Computed values

| Crystal | Symmetry | System | Functional | Calculated bandgap [eV] |
|---|---|---|---|---|
| Al4NPAs2 | P-4m2 | on the lattice of Ga4NPAs2 | SCAN | 1.0 |
| rhombohedral SnLiNO | R3m, #160 | in the unit cell of LiGeNO | hybrid DFT (HSE06) | 2.9 |